Calculated properties

Compound; Symmetry; Case; Theory; Magnetic moment per atom [μ_B/atom]
MnAu3; -; (100) film, about 8 Å thick; HSE06; 1.18
tetragonal Rh5CoAl4; P4/mmm, tetragonal; (110) surface, 8.3 Å film; PBEsol; 0.30